DFT results

formula & system & theory & remark & result \\
\hline
a-Si3N4 slab carrying 4.3 F and 4.3 NH per nm² of surface & etch step (*N)2SiF2 + HF(g) + H2O(g) → (*N)SiF3 + *NH + H2O(g) (HF breaking the Si-N back bond, with H2O as the proton's relay; once the site has reacted with 1 HF), central Si with r(Si–F) = 1.58, 1.58 Å and r(Si–N) = 1.72, 1.74 Å before reaction, scissile bond 1.72 Å, A_cell = 1.16 nm² & r2SCAN+rVV10 & its edge-sharing tetrahedra may be unusually reactive; one patch of a glass that a learned potential made; one site of one small amorphous model; the surface is metastable, as it has a lower form & zero-point correction ΔE_ZPE to the energy of reaction from isolated reactants to isolated products 0.12 eV \\
Si0.5Ge0.5(100)-(2×1), with one H on each dimer atom & etch step (*Ge)2(*SiH)GeH + H(g) → (*Ge)2GeH2 + *SiH• (H• breaking the Ge-Si dimer bond, from the Ge side), 1.22 nm² cell & r2SCAN+rVV10 & one random arrangement of the alloy & ZPVE correction to ΔE_rxn (product relative to separated reactants) 0.17 eV \\
monoclinic HfO2(-111) with hydroxyl coverages of 2.3 OH/nm² (terminal) and 2.3 OH/nm² (bridging) & reaction O-H* + O-MoO2Cl* → (O)2MoO2* + HCl (later ligand exchange; following O-H* + MoO2Cl2 → O-MoO2Cl* + HCl; the grafted Mo is bonded to two O of the surface), surface cell area 1.31 nm² & r2SCAN+rVV10 & - & change in zero-point energy on reaction to the separated products -0.16 eV \\
bilayer-stepped 4H-SiC(000-1), otherwise H-saturated & reaction H(g) + F* → HF(g) (abstraction by a radical) at a surface Si atom at a step's edge, with an H-terminated Si neighbour, 2.62 nm² supercell & r2SCAN+rVV10 & - & difference in zero-point energy between the separated products and the separated reactants (products minus reactants) 0.17 eV \\
Ru(0001) with its terrace covered by 1.0 Cl per nm² & etch step *RuOCl2 + *Cl → RuOCl3(g) (the Ru is an adatom, and takes Cl from the terrace), surface unit cell of 1.01 nm² & r2SCAN+rVV10 & the open-shell product is less sure & zero-point vibrational energy correction to the reaction energy, final state the separated products -0.03 eV \\
bare α-quartz SiO2(0001), closed by siloxane bridges & reaction Hf(NEtMe)4 → Hf(NEtMe)3* + NEtMe* (dissociative adsorption), surface cell area 1.44 nm² & r2SCAN+rVV10 & may be largely strain & ZPE(product) − ZPE(separated reactants) 0.04 eV \\
α-Al2O3(0001), hydroxylated, 15.3 bridging OH groups/nm² & reaction O-H* + O-SiH2I* → (O)2SiH2* + HI (later ligand exchange; following O-H* + SiH2I2 → O-SiH2I* + HI; the grafted Si is bonded to one O of the surface), surface cell area 1.37 nm² & r2SCAN+rVV10 & other bonds change too & change in zero-point energy on reaction to the separated products -0.18 eV \\
non-crystalline HfAl2O5 & reaction Al-O + HF → Al-F + H-O of one molecule with one Al-O bond, bond selected as typical, Al–O distance 1.82 Å, first shell of 5 O for the attacked Al and 3 Al for the leaving O, Al–O–Al angles involving the bond 98°, 132° & r2SCAN+rVV10 & a learned potential made the glass; other bonds change too; the molecule splits at another bond first; the attacked bond doesn't fully break & ZPE-corrected minus uncorrected reaction energy (both measured from the free gas and the empty glass) 0.14 eV \\